formula  space group  case  theory  remark  result  measured
Fe<sub>6</sub>TlSn  P4/mmm  spin-restricted  DFT (PBEsol)  -  density of states N(E) averaged over approximately E<sub>F</sub> ± 0.2 eV 2.270 states/eV per atom; energy relative to the ferromagnetically initialized state 347.8 meV per Fe atom  -
WTe<sub>3</sub>  Cmcm  applied [001]–[100] shear of +5.4%  DFT (r2SCAN)  -  density of states N(E) averaged over approximately E<sub>F</sub> ± 0.2 eV 0.369 states/eV per atom  -
Ti<sub>2</sub>VSi<sub>3</sub>  Amm2  -  DFT (r2SCAN)  -  density of states N(E) averaged over approximately E<sub>F</sub> ± 0.2 eV 0.553 states/eV per atom  -
tantalum(IV) telluride  R-3m  -  HSE06+D3(BJ)  -  density of states N(E) averaged over approximately E<sub>F</sub> ± 0.2 eV 0.452 states/eV per atom  -
Ru<sub>2</sub>RhAl<sub>4</sub>  R-3m  -  vdW-DF3-opt1  -  density of states N(E) averaged over approximately E<sub>F</sub> ± 0.2 eV 0.416 states/eV per atom  -
ZrAl3-type MnPd<sub>3</sub>  -  -  optB86b-vdW  not the ground state  density of states N(E) averaged over approximately E<sub>F</sub> ± 0.2 eV 0.967 states/eV per atom; degree of spin polarisation around E<sub>F</sub> 5.37 %; largest local magnetic moment (spin contribution) 3.848 μ_B  ordered moment 4.1 μB (long-period Cu3Au-type superlattice, powder, for Mn, neutron diffraction)
Ti<sub>2</sub>Si  I4/mcm  lattice fixed to that of V<sub>2</sub>Si  DFT (PBEsol)  -  density of states N(E) averaged over approximately E<sub>F</sub> ± 0.2 eV 0.472 states/eV per atom  -
Ru4Ir5  I4/mmm  -  DFT (r2SCAN)  -  density of states N(E) averaged over approximately E<sub>F</sub> ± 0.2 eV 0.867 states/eV per atom; modulus of rigidity (Hill average) 244.1 GPa; Young's modulus (Voigt–Reuss–Hill average) 597.6 GPa; elastic modulus C<sub>11</sub> 709.1 GPa; elastic modulus C<sub>12</sub> 139.2 GPa; elastic modulus C<sub>13</sub> 235.1 GPa  -